Computed values

According to r2SCAN+rVV10, Mn4Rh5Sb (C2/m, No. 12) has a volume of 14.4 Å³/atom.
At the r2SCAN+U level, LiV2O5 (Cmcm, No. 63) shows a formation energy per atom of -2.39 eV per atom.
At the r²SCAN level, CoBeSi (Fdd2) shows a magnetic moment per atom of 0.00 μ_B/atom.
At the r2SCANh level, RbLuW2O8 (Pccm, No. 49) shows a theoretical minimum direct band gap of 5.51 eV, a theoretical energy gap including spin-orbit interaction of 5.48 eV, a density of 6.97 g/cm³ and a formation energy with respect to competing phases of 26 meV/atom.